First-principles data

Within PET-MAD, harmonic (on a structure that the potential relaxed and DFT didn't), Zr₂N₂Te [I4/mmm, #139] is found to have a lowest zone-center optical phonon frequency (MLIP, imaginary shown as negative) of 54 cm^-1, a highest Γ-point phonon frequency without LO-TO splitting (machine-learning potential) of 677 cm^-1, a lowest vibrational wavenumber among modes that double the unit cell (machine-learned force field, negative when imaginary) of -31 cm^-1, a largest imaginary phonon frequency from a machine-learning potential (given as negative, 0 if none) of -31 cm^-1 and an upper limit of the phonon spectrum predicted by an ML potential of 762 cm^-1.